Relaxed structures from a DFT study of the Cd vacancy at the Te core of the 30° Shockley partial in CdTe (F-43m)

They can include metastable forms and reference structures, such as a clean host or a free molecule. Learned potentials proposed many of the starting structures, and made any amorphous part.

The defect in the dipole's cell (Cd287Te288, charge -2), relaxed in r2SCAN:
575
Lattice="24.8616 -22.7179 1.0841 23.4425 22.7179 -1.3517 0 0 18.5481" pbc="T T T"
Cd 33.186 11.892 -0.668
Te 30.526 10.893 -0.551
Cd 17.092 11.755 -0.553
Te 17.128 14.624 -0.551
Te 27.891 7.091 -0.455
Cd 22.477 7.994 -0.45
Cd 30.543 8.071 -0.529
Te 22.482 10.844 -0.49
Cd 25.157 11.803 -0.489
Te 25.183 14.642 -0.464
Cd 19.822 15.552 -0.473
Cd 27.865 15.62 -0.51
Cd 27.951 4.259 -0.359
Te 19.885 18.406 -0.391
Te 27.913 18.449 -0.425
Cd 22.587 19.371 -0.374
Te 30.879 -0.508 -0.126
Cd 25.512 0.468 -0.131
Cd 33.486 0.517 -0.127
Cd 17.429 0.4 -0.011
Te 20.351 -4.251 0.136
Te 28.424 -4.265 0.073
Cd 22.999 -3.309 0.071
Cd 31.099 -3.35 0.112
Te 36.622 -4.209 0.205
Te 17.771 -8.045 0.336
Cd 36.601 -7.1 0.323
Cd 15.08 -3.233 0.46
Cd 12.42 -7.037 0.596
Cd 39.333 -3.389 0.606
Te 9.744 -8.021 0.727
Te 12.405 -4.249 0.676
Cd 7.17 -3.284 0.827
Te 39.592 -0.507 0.908
Te 47.585 -0.501 0.852
Cd 12.559 0.325 0.918
Cd 44.945 0.466 0.916
Te 7.23 -0.453 0.968
Cd 4.606 0.503 1.078
Te 4.873 3.337 1.325
Cd 7.615 4.25 1.328
Cd 39.957 4.375 1.323
Te 39.936 7.173 1.406
Te 13.011 3.193 1.502
Te 7.653 7.113 1.451
Cd 37.235 0.757 1.568
Te 37.254 3.511 1.638
Cd 10.371 7.986 1.571
Cd 34.54 8.138 1.627
Te 34.535 10.941 1.641
Cd 13.071 11.78 1.641
Te 15.736 6.961 1.724
Cd 15.717 4.039 1.754
Te 31.903 7.117 1.786
Cd 18.398 7.93 1.813
Te 18.435 10.805 1.769
Te 26.508 10.865 1.829
Cd 21.112 11.755 1.826
Cd 29.178 11.841 1.772
Te 21.156 14.611 1.845
Te 29.19 14.665 1.805
Te 21.26 3.292 1.931
Cd 31.933 4.299 1.869
Te 23.858 7.075 1.874
Cd 26.522 8.03 1.861
Cd 23.841 15.575 1.857
Te 23.902 18.418 1.939
Cd 26.597 19.4 1.9
Te 29.311 3.294 1.967
Cd 23.914 4.232 1.968
Te 26.877 -0.491 2.198
Te 34.872 -0.503 2.203
Cd 21.495 0.457 2.179
Cd 29.518 0.468 2.177
Te 18.872 -0.481 2.296
Cd 24.408 -18.447 2.442
Te 24.38 -4.256 2.394
Te 32.496 -4.266 2.446
Cd 27.043 -3.326 2.38
Te 21.716 -19.423 2.516
Te 24.477 -15.61 2.531
Cd 27.171 -14.662 2.501
Te 27.18 -11.816 2.529
Cd 29.871 -10.893 2.543
Te 29.853 -8.039 2.5
Cd 24.45 -7.088 2.492
Cd 35.185 -3.375 2.489
Cd 18.991 -3.299 2.457
Cd 19.183 -14.616 2.624
Te 35.242 -11.852 2.63
Cd 21.825 -10.851 2.573
Te 21.783 -8.028 2.554
Cd 32.539 -7.131 2.554
Te 19.151 -11.804 2.67
Te 37.946 -8.053 2.657
Cd 16.439 -7.112 2.672
Te 16.39 -4.325 2.716
Cd 13.775 -10.838 2.84
Cd 40.645 -7.164 2.849
Te 13.758 -8.039 2.895
Te 40.7 -4.291 2.924
Cd 43.417 -3.374 3.013
Cd 11.149 -3.246 3.022
Cd 8.426 -7.059 3.058
Te 8.454 -4.25 3.147
Te 43.591 -0.522 3.224
Cd 40.984 0.512 3.233
Te 11.223 -0.452 3.3
Cd 8.606 0.467 3.281
Te 3.264 -0.476 3.391
Cd 0.623 0.477 3.449
Te 41.186 3.314 3.627
Te 8.92 3.309 3.666
Cd 38.594 8.119 3.736
Cd 11.696 4.108 3.82
Te 11.695 7.008 3.89
Te 35.906 7.211 3.935
Cd 35.857 4.42 3.969
Cd 14.391 7.915 4.028
Te 14.403 10.808 3.968
Cd 33.183 11.877 3.971
Te 17.18 3.221 4.134
Te 19.8 7.044 4.144
Cd 30.54 8.064 4.108
Te 22.474 10.836 4.147
Te 30.522 10.885 4.086
Cd 17.085 11.742 4.081
Cd 25.149 11.796 4.148
Te 17.123 14.612 4.085
Cd 27.857 15.611 4.131
Te 33.288 3.32 4.195
Cd 19.83 4.182 4.228
Te 27.887 7.086 4.181
Cd 22.47 7.986 4.186
Te 25.175 14.635 4.173
Cd 19.816 15.545 4.163
Te 19.881 18.4 4.245
Te 27.898 18.441 4.212
Te 14.891 -0.624 4.282
Te 25.301 3.295 4.298
Cd 27.947 4.255 4.277
Cd 22.582 19.366 4.263
Te 22.873 -0.484 4.514
Te 30.879 -0.508 4.51
Cd 25.513 0.466 4.505
Cd 33.487 0.516 4.51
Cd 17.426 0.384 4.637
Cd 28.42 -18.451 4.734
Te 28.423 -4.265 4.709
Cd 23.015 -3.313 4.713
Cd 31.097 -3.349 4.748
Te 25.711 -19.406 4.757
Cd 20.433 -18.435 4.842
Te 28.491 -15.602 4.821
Cd 25.836 -10.874 4.847
Te 25.807 -8.035 4.814
Cd 28.484 -7.11 4.812
Te 20.368 -4.258 4.786
Te 36.621 -4.213 4.843
Te 20.474 -15.609 4.937
Cd 31.198 -14.68 4.858
Cd 23.159 -14.649 4.854
Te 23.155 -11.817 4.89
Te 31.213 -11.819 4.869
Te 33.914 -8.044 4.883
Cd 20.429 -7.075 4.878
Cd 17.811 -10.864 5.004
Cd 33.915 -10.92 4.951
Te 17.776 -8.058 5.001
Cd 36.599 -7.104 4.961
Te 15.127 -11.794 5.145
Cd 15.062 -3.258 5.073
Cd 12.429 -7.085 5.238
Cd 39.331 -3.391 5.244
Te 12.409 -4.296 5.328
Te 9.742 -8.036 5.369
Cd 7.152 -3.295 5.479
Te 39.591 -0.509 5.545
Te 47.581 -0.505 5.492
Te 7.231 -0.465 5.597
Cd 44.941 0.464 5.554
Cd 4.608 0.497 5.722
Cd 12.746 0.281 5.821
Te 4.882 3.331 5.966
Cd 7.629 4.228 6.007
Cd 39.955 4.379 5.961
Te 39.932 7.177 6.044
Te 7.663 7.093 6.091
Cd 37.235 0.758 6.206
Te 13.045 3.182 6.165
Cd 10.397 7.927 6.235
Te 37.253 3.512 6.276
Cd 34.54 8.133 6.264
Te 34.537 10.936 6.28
Cd 13.066 11.768 6.276
Cd 15.75 4.065 6.43
Te 15.739 6.972 6.368
Te 31.902 7.114 6.423
Te 18.434 10.806 6.407
Cd 29.174 11.834 6.411
Te 29.185 14.657 6.443
Cd 31.933 4.297 6.506
Te 23.856 7.073 6.509
Cd 18.405 7.933 6.456
Cd 26.52 8.026 6.497
Te 26.504 10.861 6.465
Cd 21.112 11.755 6.464
Te 21.153 14.61 6.482
Cd 23.838 15.573 6.496
Cd 26.592 19.397 6.542
Te 21.258 3.294 6.569
Te 29.311 3.293 6.603
Cd 23.915 4.231 6.604
Te 23.897 18.416 6.576
Te 26.879 -0.492 6.833
Te 34.873 -0.503 6.841
Cd 21.497 0.463 6.815
Cd 29.52 0.468 6.813
Te 18.872 -0.488 6.928
Te 24.385 -4.257 7.039
Cd 27.047 -3.327 7.02
Cd 24.405 -18.447 7.081
Cd 27.165 -14.661 7.141
Te 29.851 -8.036 7.137
Cd 24.451 -7.089 7.132
Te 32.495 -4.264 7.081
Cd 35.185 -3.375 7.125
Cd 18.996 -3.307 7.099
Te 21.714 -19.425 7.152
Te 24.473 -15.61 7.168
Te 27.176 -11.816 7.166
Cd 21.824 -10.853 7.214
Cd 29.865 -10.889 7.182
Te 21.783 -8.03 7.196
Cd 32.537 -7.129 7.188
Cd 19.18 -14.616 7.266
Te 35.248 -11.898 7.27
Te 19.149 -11.803 7.321
Te 37.944 -8.064 7.292
Cd 16.428 -7.091 7.322
Te 16.377 -4.296 7.351
Cd 13.781 -10.854 7.479
Te 13.763 -8.056 7.541
Cd 40.642 -7.17 7.485
Te 40.699 -4.297 7.56
Cd 11.112 -3.226 7.637
Cd 8.422 -7.072 7.702
Cd 43.416 -3.377 7.65
Te 8.437 -4.266 7.788
Te 43.59 -0.524 7.862
Cd 8.686 0.413 7.885
Cd 40.983 0.511 7.87
Te 3.262 -0.48 8.029
Te 11.281 -0.49 8.053
Cd 0.623 0.476 8.085
Te 8.952 3.271 8.317
Te 41.184 3.314 8.263
Cd 38.595 8.125 8.378
Te 11.714 6.925 8.547
Cd 11.749 3.976 8.559
Cd 35.857 4.423 8.608
Te 35.907 7.214 8.575
Te 14.401 10.807 8.604
Cd 33.184 11.874 8.61
Cd 14.379 7.916 8.676
Cd 30.541 8.062 8.745
Te 30.522 10.882 8.723
Cd 17.083 11.742 8.719
Te 17.123 14.613 8.721
Te 17.188 3.227 8.792
Te 33.288 3.321 8.833
Te 19.809 7.048 8.783
Te 27.888 7.086 8.816
Cd 22.477 7.99 8.824
Te 22.478 10.84 8.784
Cd 25.153 11.799 8.785
Te 25.177 14.637 8.81
Cd 19.816 15.546 8.801
Cd 27.86 15.615 8.769
Te 27.901 18.443 8.849
Te 25.303 3.296 8.934
Cd 19.833 4.186 8.872
Cd 27.949 4.255 8.913
Te 19.883 18.401 8.883
Cd 22.585 19.366 8.904
Te 14.823 -0.533 9.092
Te 22.875 -0.481 9.148
Te 30.879 -0.506 9.148
Cd 25.515 0.466 9.139
Cd 33.487 0.518 9.147
Te 28.425 -4.263 9.349
Cd 17.416 0.363 9.254
Te 25.713 -19.407 9.393
Cd 28.424 -18.454 9.374
Te 20.362 -4.257 9.431
Cd 23.01 -3.31 9.352
Cd 31.099 -3.347 9.386
Cd 20.432 -18.438 9.479
Te 28.491 -15.604 9.455
Cd 31.198 -14.683 9.49
Cd 23.159 -14.649 9.493
Te 23.156 -11.817 9.528
Te 31.214 -11.821 9.5
Cd 25.836 -10.873 9.486
Te 25.809 -8.034 9.453
Te 33.914 -8.045 9.513
Cd 20.426 -7.075 9.517
Cd 28.485 -7.108 9.451
Te 36.62 -4.214 9.478
Te 20.476 -15.613 9.574
Cd 33.916 -10.921 9.572
Cd 17.803 -10.839 9.647
Cd 36.599 -7.106 9.594
Te 17.764 -8.03 9.653
Cd 15.041 -3.226 9.692
Te 15.126 -11.789 9.793
Cd 12.432 -7.085 9.881
Te 12.403 -4.307 9.935
Cd 39.331 -3.392 9.879
Te 9.743 -8.041 10.009
Cd 7.155 -3.278 10.127
Te 47.584 -0.505 10.13
Te 7.248 -0.453 10.212
Te 39.59 -0.51 10.181
Cd 44.944 0.463 10.191
Cd 4.626 0.493 10.352
Te 4.891 3.33 10.6
Cd 7.642 4.224 10.641
Cd 39.956 4.378 10.598
Te 7.665 7.094 10.718
Te 39.933 7.177 10.683
Cd 37.235 0.759 10.843
Cd 10.395 7.947 10.835
Te 13.12 3.135 10.923
Te 37.253 3.512 10.913
Cd 34.541 8.141 10.904
Te 34.54 10.944 10.921
Cd 13.068 11.776 10.911
Te 15.758 7.02 11.009
Te 18.445 10.828 11.044
Cd 29.176 11.833 11.048
Cd 15.764 4.126 11.093
Cd 31.934 4.301 11.144
Te 23.863 7.079 11.147
Te 31.904 7.119 11.062
Cd 18.426 7.958 11.095
Cd 26.525 8.029 11.134
Te 26.506 10.863 11.102
Cd 21.123 11.768 11.101
Te 21.161 14.622 11.119
Te 29.181 14.654 11.081
Cd 23.847 15.581 11.133
Te 21.267 3.305 11.211
Te 29.312 3.296 11.241
Cd 23.922 4.236 11.242
Te 23.908 18.423 11.215
Cd 26.606 19.402 11.184
Te 18.898 -0.488 11.537
Te 26.878 -0.488 11.471
Te 34.872 -0.503 11.477
Cd 13.636 0.232 11.51
Cd 21.516 0.477 11.457
Cd 29.519 0.471 11.451
Cd 24.406 -18.448 11.717
Te 24.384 -4.255 11.675
Te 32.496 -4.263 11.717
Cd 18.981 -3.306 11.746
Cd 27.046 -3.323 11.658
Te 21.715 -19.426 11.788
Te 24.475 -15.611 11.804
Cd 27.169 -14.662 11.777
Te 27.179 -11.816 11.802
Cd 29.869 -10.892 11.816
Te 21.785 -8.027 11.833
Te 29.853 -8.037 11.773
Cd 24.452 -7.087 11.769
Cd 32.539 -7.128 11.82
Cd 35.186 -3.375 11.761
Cd 19.181 -14.616 11.9
Te 35.248 -11.882 11.894
Te 19.152 -11.804 11.949
Cd 21.826 -10.85 11.852
Te 37.945 -8.057 11.928
Cd 16.409 -7.033 11.97
Te 16.344 -4.236 11.997
Cd 13.78 -10.832 12.125
Cd 40.644 -7.166 12.121
Te 13.758 -8.035 12.196
Te 40.7 -4.293 12.197
Cd 11.106 -3.242 12.245
Cd 8.417 -7.076 12.341
Cd 43.418 -3.375 12.287
Te 8.428 -4.275 12.425
Te 43.59 -0.523 12.499
Cd 8.699 0.474 12.493
Cd 40.983 0.511 12.506
Te 3.275 -0.475 12.664
Cd 0.635 0.476 12.72
Te 11.216 -0.552 12.755
Te 8.993 3.317 12.942
Te 41.186 3.313 12.899
Cd 38.595 8.126 13.015
Cd 11.806 4.102 13.246
Cd 35.857 4.423 13.245
Te 11.711 7.016 13.17
Te 35.907 7.215 13.212
Te 14.409 10.834 13.243
Cd 33.189 11.895 13.249
Cd 14.392 7.944 13.321
Te 17.213 3.263 13.429
Te 19.825 7.072 13.421
Cd 30.545 8.071 13.383
Te 22.489 10.854 13.422
Te 30.529 10.892 13.361
Cd 17.092 11.756 13.359
Cd 25.163 11.81 13.424
Te 17.128 14.626 13.359
Te 25.188 14.649 13.448
Cd 19.822 15.553 13.438
Cd 27.87 15.631 13.407
Te 33.288 3.322 13.47
Cd 19.847 4.211 13.518
Te 27.892 7.092 13.456
Cd 22.491 8.005 13.463
Te 19.886 18.407 13.52
Te 27.929 18.458 13.489
Cd 22.588 19.37 13.539
Te 25.306 3.301 13.574
Cd 27.951 4.261 13.552
Te 22.878 -0.478 13.79
Te 30.879 -0.506 13.784
Cd 17.423 0.373 13.815
Cd 25.517 0.471 13.78
Cd 33.486 0.518 13.784
Te 25.715 -19.406 14.027
Cd 28.426 -18.453 14.003
Te 28.425 -4.263 13.985
Cd 23.003 -3.307 13.985
Cd 31.099 -3.347 14.022
Cd 20.433 -18.438 14.115
Te 28.496 -15.602 14.09
Cd 31.207 -14.686 14.122
Cd 23.161 -14.649 14.129
Te 31.216 -11.822 14.135
Cd 25.839 -10.873 14.122
Te 25.81 -8.034 14.089
Te 33.915 -8.037 14.147
Cd 28.487 -7.108 14.086
Te 20.356 -4.249 14.072
Te 36.622 -4.211 14.115
Te 14.798 -0.321 14.066
Te 20.477 -15.612 14.208
Te 23.159 -11.817 14.164
Cd 33.914 -10.912 14.199
Cd 20.426 -7.065 14.153
Cd 36.601 -7.102 14.231
Cd 17.806 -10.844 14.273
Te 17.771 -8.038 14.264
Cd 14.975 -3.072 14.295
Te 15.128 -11.788 14.43
Cd 12.443 -7.018 14.536
Cd 39.333 -3.39 14.516
Te 9.76 -8.02 14.647
Te 12.384 -4.247 14.604
Cd 7.182 -3.232 14.761
Te 39.591 -0.508 14.818
Te 47.586 -0.501 14.763
Cd 44.946 0.465 14.826
Te 7.279 -0.414 14.863
Cd 4.65 0.487 14.989
Te 4.884 3.331 15.233
Cd 39.957 4.377 15.234
Cd 7.638 4.208 15.253
Te 39.935 7.176 15.318
Te 7.665 7.089 15.354
Cd 37.235 0.759 15.479
Te 13.062 3.046 15.51
Te 37.254 3.512 15.549
Cd 10.377 7.989 15.461
Cd 34.541 8.141 15.54
Te 15.758 7.004 15.64
Te 34.539 10.944 15.556
Cd 13.072 11.785 15.552
Cd 15.64 4.09 15.67
Te 31.905 7.119 15.699
Cd 18.418 7.955 15.729
Te 18.445 10.827 15.682
Te 26.517 10.873 15.74
Cd 21.123 11.769 15.738
Cd 29.186 11.855 15.683
Te 29.205 14.679 15.716
Te 21.271 3.299 15.85
Cd 31.934 4.301 15.781
Te 23.867 7.082 15.787
Cd 26.529 8.038 15.773
Te 21.162 14.623 15.757
Cd 23.848 15.582 15.769
Cd 26.606 19.403 15.811
Te 29.312 3.296 15.878
Cd 23.92 4.239 15.882
Te 23.909 18.424 15.851
Te 26.879 -0.489 16.11
Te 34.872 -0.502 16.114
Cd 21.485 0.459 16.09
Cd 29.52 0.47 16.089
Te 18.866 -0.464 16.178
Te 24.382 -4.254 16.309
Cd 27.044 -3.324 16.294
Te 21.716 -19.424 16.425
Cd 24.408 -18.448 16.351
Te 24.478 -15.61 16.44
Cd 27.172 -14.662 16.41
Te 27.181 -11.816 16.438
Te 29.854 -8.036 16.41
Cd 24.451 -7.086 16.405
Te 32.497 -4.263 16.354
Cd 35.186 -3.374 16.398
Cd 18.943 -3.277 16.372
Cd 19.183 -14.617 16.535
Te 35.243 -11.848 16.532
Cd 29.871 -10.89 16.45
Cd 21.827 -10.849 16.486
Te 21.785 -8.027 16.467
Cd 32.54 -7.129 16.458
Te 19.154 -11.805 16.58
Te 37.947 -8.048 16.567
Cd 16.425 -7.035 16.573
Te 16.324 -4.254 16.564
Cd 13.779 -10.831 16.76
Te 13.768 -8.035 16.827
Cd 40.647 -7.161 16.76
Te 40.701 -4.288 16.834
Cd 43.419 -3.372 16.924
Cd 11.169 -3.056 16.944
Cd 8.438 -7.021 16.963
Te 11.314 -0.297 16.969
Te 8.497 -4.215 17.055
Te 43.592 -0.52 17.135
Cd 40.984 0.511 17.143
Cd 8.698 0.43 17.236
Te 3.271 -0.473 17.294
Cd 0.631 0.478 17.356
Te 41.187 3.314 17.536
Te 8.948 3.319 17.588
Cd 38.596 8.122 17.65
Cd 11.737 4.184 17.666
Te 11.694 7.069 17.801
Te 35.907 7.213 17.847
Cd 35.857 4.422 17.881
Cd 14.398 7.938 17.94
Te 14.41 10.83 17.881
Te 17.184 3.237 18.024
Te 33.288 3.321 18.107
Cd 19.824 4.189 18.143
Te 19.811 7.053 18.056
Te 14.907 -0.615 18.219
Te 25.306 3.298 18.212
Te 22.874 -0.48 18.423
Cd 28.424 -18.45 18.633
Te 25.713 -19.404 18.665
Te 28.495 -15.6 18.727
Cd 31.204 -14.681 18.748
Te 25.81 -8.034 18.725
Cd 28.487 -7.11 18.723
Cd 20.435 -18.437 18.752
Te 20.478 -15.611 18.845
Cd 23.163 -14.649 18.765
Te 23.159 -11.817 18.8
Te 31.215 -11.819 18.774
Cd 25.84 -10.874 18.758
Cd 33.912 -10.906 18.847
Te 33.914 -8.033 18.789
Cd 20.424 -7.066 18.787
Cd 17.808 -10.851 18.904
Te 15.129 -11.792 19.062
